r²SCAN+rVV10 gives a manganese atom occupying a silver lattice site (Mn_Ag) in RbKAg2Te2 (#164) (1 in 8) a substitutional energy of 0.88 eV.
LDA predicts that a gallium atom occupying a cadmium lattice site (Ga_Cd) in stannite Cu2CdGeTe4 (1 in 5) (remark: doubtful: it includes the strain energy of another functional's geometry) has a substitutional energy of 0.22 eV.